| formula | space group | system | method | N(E) within ~0.4 eV of EF [states/eV per atom] |
|---|---|---|---|---|
| rocksalt ScN | - | neutral N vacancy, 32-atom host supercell | PBE | 0.138 |
| Mo₂GeSi₃ | Amm2 | In incorporated on the Si sublattice (next to 3 Ge, 5 Mo and 2 Si), doped with 8.33% indium | PBEsol | 0.204 |
| VMoN2 | P63/mmc | neutral N vacancy, 32-atom cell | r²SCAN | 0.469 |
| MoP | P6₃/mmc | C incorporated on the P sublattice, doped with 25% carbon | AM05 | 0.422 |